{"formula": "Cs2SnSe3", "sg": "C2/m", "xc": "r2SCAN+rVV10", "mh* along b [mₑ]": 0.87, "effective mass of holes at 16° to the c-axis [mₑ]": 3.4, "hole effective mass mh* at 16° from the (100) normal [mₑ]": 6.1}
{"formula": "gallium orthotantalate", "sg": "C2/m", "xc": "r2SCAN meta-GGA", "effective hole mass along a direction 2° from the a axis [mₑ]": 8.2, "mh* along b [mₑ]": 12, "hole effective mass mh* at 2° from the (001) normal [mₑ]": 18}
{"formula": "SrZr(AsO4)2", "sg": "P-3m1", "xc": "r2SCAN meta-GGA", "hole effective mass in the ab plane [mₑ]": 4.2, "effective hole mass along the crystallographic c axis [mₑ]": 8.7}
{"formula": "GdMoO4", "sg": "I4_1/amd", "xc": "r2SCAN+U", "hole effective mass in the ab plane [mₑ]": 4.4, "effective hole mass along the crystallographic c axis [mₑ]": 3.1}
{"formula": "Mg2CdZnO4", "sg": "I-42m", "xc": "r2SCAN meta-GGA", "hole effective mass in the ab plane [mₑ]": 2.0, "effective hole mass along the crystallographic c axis [mₑ]": 3.7}
{"formula": "YCr4Cm3O12", "sg": "Pm", "xc": "r2SCAN+U", "effective hole mass along a direction 14° from the a axis [mₑ]": 5.3, "hole effective mass mh* at 14° from the (001) normal [mₑ]": 7.5, "mh* along b [mₑ]": 8.2}
{"formula": "BaAl2Si3O4N4", "sg": "Cmc21", "xc": "r2SCAN meta-GGA", "hole effective mass along the a axis [mₑ]": 1.2, "effective hole mass along the crystallographic c axis [mₑ]": 6.0}
{"formula": "Ga2TeSeS", "sg": "Cc", "xc": "r2SCAN+rVV10", "hole mass along an axis tilted 4° from [10−1] [mₑ]": 0.43, "hole mass along an axis tilted 23° from [101] [mₑ]": 1.6, "mh* along b [mₑ]": 3.1}
{"formula": "Li2MgZnCl6", "sg": "R3", "xc": "r2SCAN meta-GGA", "hole effective mass in the ab plane [mₑ]": 4.1, "effective hole mass along the crystallographic c axis [mₑ]": 2.1}
{"formula": "K2Cu2ThS4", "sg": "C2/m", "xc": "r2SCAN meta-GGA", "mh* along b [mₑ]": 0.49, "hole effective mass along the a axis [mₑ]": 4.5}
{"formula": "TlHgRu2O8", "sg": "C2/m", "xc": "r2SCAN meta-GGA", "effective hole mass along a direction 11° from the a axis [mₑ]": 1.3, "mh* along b [mₑ]": 2.1, "hole effective mass mh* at 11° from the (001) normal [mₑ]": 6.7}
{"formula": "Na6PoO5", "sg": "I4mm", "xc": "r2SCAN meta-GGA", "hole effective mass in the ab plane [mₑ]": 1.5, "effective hole mass along the crystallographic c axis [mₑ]": 2.1}
{"formula": "tetrathallium mercury hexaiodide", "sg": "P4/mnc", "xc": "r2SCAN+rVV10", "hole effective mass in the ab plane [mₑ]": 0.55, "effective hole mass along the crystallographic c axis [mₑ]": 0.54}
{"formula": "Rb2Ce2CdSe6", "sg": "C2/m", "xc": "r2SCAN+rVV10", "mh* along b [mₑ]": 1.9, "effective hole mass along a direction 5° from the a axis [mₑ]": 3.3, "hole effective mass mh* at 5° from the (001) normal [mₑ]": 23}
{"formula": "CsSrBi", "sg": "P4/nmm", "xc": "r2SCAN+rVV10", "hole effective mass in the ab plane [mₑ]": 2.3, "effective hole mass along the crystallographic c axis [mₑ]": 1.0}
{"formula": "LaSi2P6", "sg": "Cmc2_1", "xc": "r2SCAN meta-GGA", "effective hole mass along the crystallographic c axis [mₑ]": 1.1, "hole effective mass along the a axis [mₑ]": 2.3, "mh* along b [mₑ]": 29}
{"formula": "struvite-type KMgAsO4·6H2O", "xc": "r2SCAN+rVV10", "hole effective mass along the a axis [mₑ]": 19, "mh* along b [mₑ]": 26, "effective hole mass along the crystallographic c axis [mₑ]": 49}
{"formula": "Cs2KTbF6", "sg": "I4/m", "xc": "r2SCAN meta-GGA", "hole effective mass in the ab plane [mₑ]": 18, "effective hole mass along the crystallographic c axis [mₑ]": 26}
{"formula": "BaZnSe2", "sg": "Pnma", "xc": "r2SCAN+rVV10", "hole effective mass along the a axis [mₑ]": 1.1, "effective hole mass along the crystallographic c axis [mₑ]": 3.9, "mh* along b [mₑ]": 8.1}
{"formula": "K2EuMgSb2", "sg": "Pmc2_1", "xc": "r2SCAN+rVV10", "effective hole mass along the crystallographic c axis [mₑ]": 2.4, "hole effective mass along the a axis [mₑ]": 4.1}
{"formula": "Sr2CaBiN", "sg": "P4/mmm", "xc": "r2SCAN+rVV10", "hole effective mass in the ab plane [mₑ]": 0.30, "effective hole mass along the crystallographic c axis [mₑ]": 0.45}
{"formula": "C6H7Br2N", "sg": "P2_1/c", "xc": "r2SCAN+rVV10", "effective hole mass along a direction 20° from the a axis [mₑ]": 8.5, "mh* along b [mₑ]": 18, "hole effective mass mh* at 20° from the (001) normal [mₑ]": 34}
{"formula": "C14H8Li2O4", "sg": "P21/c", "xc": "r2SCAN+rVV10", "hole effective mass along the a axis [mₑ]": 6.7, "mh* along b [mₑ]": 7.3, "hole effective mass mh* normal to the (001) plane [mₑ]": 35}
{"formula": "K3Ho2YO6", "sg": "C2/m", "xc": "r2SCAN meta-GGA", "hole effective mass along the a axis [mₑ]": 1.6, "mh* along b [mₑ]": 1.7, "hole effective mass mh* normal to the (001) plane [mₑ]": 7.2}
{"formula": "KLiSnF4", "sg": "P2_1/m", "xc": "r2SCAN meta-GGA", "mh* along b [mₑ]": 0.82, "effective hole mass along a direction 5° from the a axis [mₑ]": 2.8, "hole effective mass mh* at 5° from the (001) normal [mₑ]": 29}
{"formula": "CsIn2TiBr6", "sg": "Cm", "xc": "r2SCAN+U+rVV10", "mh* along b [mₑ]": 0.18, "hole effective mass mh* at 4° from the (100) normal [mₑ]": 0.52, "effective mass of holes at 4° to the c-axis [mₑ]": 1.8}
{"formula": "RbAgYCl6", "sg": "C2", "xc": "r2SCAN+rVV10", "mh* along b [mₑ]": 3.0, "hole effective mass along the a axis [mₑ]": 20}
{"formula": "PdPO4·H2O", "sg": "C2/c", "xc": "r2SCAN meta-GGA", "mh* along b [mₑ]": 3.1, "hole effective mass mh* at 3° from the (001) normal [mₑ]": 3.2, "effective hole mass along a direction 3° from the a axis [mₑ]": 13}
{"formula": "Tl2Sc2US6", "sg": "C2/m", "xc": "r2SCAN+rVV10", "mh* along b [mₑ]": 6.1, "hole effective mass perpendicular to the bc plane [mₑ]": 13}
{"formula": "Na2Li3CoO4", "sg": "Pnnm", "xc": "r2SCAN+U", "effective hole mass along the crystallographic c axis [mₑ]": 7.6}
{"formula": "Y2Te3", "sg": "P21/m", "xc": "r2SCAN+rVV10", "effective hole mass along a direction 23° from the a axis [mₑ]": 0.31, "hole mass along an axis tilted 4° from [101] [mₑ]": 1.0, "mh* along b [mₑ]": 1.5}
{"formula": "NiP5O14", "sg": "P2_1/c", "xc": "r2SCAN+U", "effective hole mass along a direction 3° from the a axis [mₑ]": 18, "mh* along b [mₑ]": 26}